Calculations on a barium atom occupying a strontium lattice site in SrCu2O3 in Pmmn, #59 (1 in every 8 substituted) with r2SCAN+D4 yield an average DOS within approximately ±0.4 eV of the Fermi level of 0.295 states/eV per atom.
Calculations on a neutral silver vacancy in SrAg2BiF8 in P-1, #2 (36-site supercell) with HSE06 (remark: doubtful: the average over energy may be far from the value at the Fermi level itself, and can even change the other way) yield an average DOS within approximately ±0.4 eV of the Fermi level of 0.354 states/eV per atom.
With r2SCAN, we obtain for Sc3Zn4Sn2 in P-62m, #189 an average DOS within approximately ±0.4 eV of the Fermi level of 0.428 states/eV per atom, a VRH shear modulus G of 49.81 GPa, a Young's modulus E in the Hill approximation of 124.9 GPa, an elastic constant C11 of 132.9 GPa, an elastic constant C12 of 52.85 GPa and an elastic constant C13 of 62.79 GPa.
With SG4, we obtain for TiAu9 in C2/m, #12 an average DOS within approximately ±0.4 eV of the Fermi level of 0.463 states/eV per atom.
With PBEsol, we obtain for a bismuth atom occupying a tellurium lattice site in PdTe in R3m, #160 (dopant: Bi, 16.7%) an average DOS within approximately ±0.4 eV of the Fermi level of 0.391 states/eV per atom.
Calculations on Ti2VC3 in I4/mmm, #139 with rVV10 yield an average DOS within approximately ±0.4 eV of the Fermi level of 0.374 states/eV per atom.
Calculations on Y3CuAl3 in P-1, #2 with r2SCAN+SOC yield an average DOS within approximately ±0.4 eV of the Fermi level of 0.738 states/eV per atom.
With HSE06, we obtain for a lead atom occupying an indium lattice site in LaAuZn2In in I-4m2, #119 (1 in every 5 substituted) an average DOS within approximately ±0.4 eV of the Fermi level of 0.497 states/eV per atom.